[harmonic transition-state theory on RPBE//rev-vdW-DF2] Ir–ring bond cleavage in Ir(cyclo[CCHCHCHCH])(C2H4)2* on Ir(211) to give adsorbed Ir(C2H4)2 and adsorbed cyclo[CCHCHCHCH] (remark: the barrier may be too low, as DFT didn't follow the whole path): log10 of the forward rate constant in s⁻¹ (200 °C) = 5.3, log10 of the forward rate constant in s⁻¹ (300 °C) = 6.5, log10 of the forward rate constant in s⁻¹ (400 °C) = 7.4, log10 of the backward rate constant in s⁻¹ (300 °C, per site at unit coverages) = 7.9
[harmonic transition-state theory on r²SCAN+rVV10//rev-vdW-DF2] surface reaction CH2C_ads → CH2_ads + C_ads over Mo(110) (remark: the same calculation in rev-vdW-DF2 missed its lab check on barriers): log10 of the forward rate constant in s⁻¹ (200 °C) = 1.2, log10 of the forward rate constant in s⁻¹ (300 °C) = 3.3, log10 of the forward rate constant in s⁻¹ (400 °C) = 4.8, log10 of the backward rate constant in s⁻¹ (300 °C, per site at unit coverages) = -0.5
[harmonic transition-state theory on optB88-vdW//rev-vdW-DF2] surface reaction CCCCC_ads → CCCC_ads + C_ads over Rh(111) (remark: the same calculation in rev-vdW-DF2 missed its lab check on barriers): log10 of the forward rate constant in s⁻¹ (200 °C) = 0.4, log10 of the forward rate constant in s⁻¹ (300 °C) = 2.6, log10 of the forward rate constant in s⁻¹ (400 °C) = 4.1, log10 of the backward rate constant in s⁻¹ (300 °C, per site at unit coverages) = 1.2
[harmonic transition-state theory on optB88-vdW//rev-vdW-DF2] reaction CHC* → CH* + C* on Ru(0001) precovered with 3.9 CO per nm², lateral cell area: 1.02 nm² (remark: the same calculation in rev-vdW-DF2 missed its lab check on clean surfaces' barriers): log10 of the forward rate constant in s⁻¹ (200 °C) = 2.2, log10 of the forward rate constant in s⁻¹ (300 °C) = 4.0, log10 of the forward rate constant in s⁻¹ (400 °C) = 5.4, log10 of the backward rate constant in s⁻¹ (300 °C, per site at unit coverages) = 2.3
[harmonic transition-state theory on rev-vdW-DF2] F loss from SiH2F* to give SiH2* and F* on the Si-terminated (10-11) facet of hexagonal-phase MoSi2 (remark: this method missed its lab check on barriers; the surface itself rearranges; a pose with a barely broken bond is lower; further bonds break past the saddle): log10 of the forward rate constant in s⁻¹ (200 °C) = 11.9, log10 of the forward rate constant in s⁻¹ (300 °C) = 12.0, log10 of the forward rate constant in s⁻¹ (400 °C) = 12.1